Computed values

At the DFT-PBEsol level, a substitutional chlorine impurity at the phosphorus site (Cl_P) in zinc-blende gallium(III) phosphide (defect charge of +2) shows a distance between Cl and its 4 nearest Ga neighbours of 2.65 angstrom and a Cl–Ga stretching force constant for the 4 nearest Ga neighbors of -0.1 eV/Å².